DFT results

| formula | symmetry | theory | K0 [GPa] |
|---|---|---|---|
| Hf3Ga3Al2 | Pmmm | DFT-PBEsol | 113 |
| Sc2PtGa | P4/mmm | MACE-MPA-0 (machine-learned potential) | 93 |
| monoclinic C₆F₆ | P2₁/c | rVV10 | 12 |
| CsDyO2 | R-3m | SevenNet-0 (machine-learned potential) | 78 |
| orthorhombic palladium monogermanide | - | DFT-PBEsol | 145 |
| monoclinic Cd₃Hg₃S₂Te₄ | Pm | PET-OMat-S+D3(BJ) (machine-learned potential) | 43 |
| monoclinic Mn₅Fe | Cm | PET-OMat-S (machine-learned potential) | 186 |
| Rb3K2LiAs2 | R-3m | DFT-PBEsol | 15 |
| trigonal MgCeNi₂P₂ | P-3m1 | DFT-PBEsol | 105 |
| trigonal Ga₅AlSb₃As₃ | P3m1 | DFT-PBEsol | 58 |
| monoclinic K₃CeAs₂S₈ | P2₁/c | MACE-MPA-0 (machine-learned potential) | 12 |
| cubic ReAl | Pm-3m | DFT-PBEsol | 236 |